Task: estimate the HSE06 result for a nearest-neighbor W_Hf–Si_Hf pair in ZrHfO4 (space group Pc, monoclinic) (polar orthorhombic phase, Hf and Zr in alternate (001) planes, charge -1, spin 3/2, about C1 symmetry, nucleus: Zr with 7 O at 2.06 to 2.30 Å, 3.34 Å from the atom with the most spin) (remark: hardly checked against measurements for such a metal; the isotropic part is numerically unsure by about 3 MHz; the isotropic part lacks core polarization).
Answer: principal ⁹¹Zr hyperfine value (smallest in size) -5.76 MHz, principal ⁹¹Zr hyperfine value (middle in size) -6.45 MHz and principal ⁹¹Zr hyperfine value (largest in size) -6.72 MHz

Task: estimate the HSE06 result for a nearest-neighbor Va_O–Nb_Zr pair in baddeleyite (ZrO2) (charge -1, spin 1, on the O site with 4 Zr at a mean 2.21 Å, about C1 symmetry, nucleus: Zr with 7 O at 2.05 to 2.29 Å, 3.43 Å from the atom with the most spin) (remark: hardly checked against measurements for such a metal; the isotropic part is numerically unsure by about 3 MHz; the isotropic part lacks core polarization).
Answer: principal ⁹¹Zr hyperfine value (smallest in size) -4.20 MHz, principal ⁹¹Zr hyperfine value (middle in size) -4.72 MHz and principal ⁹¹Zr hyperfine value (largest in size) -5.07 MHz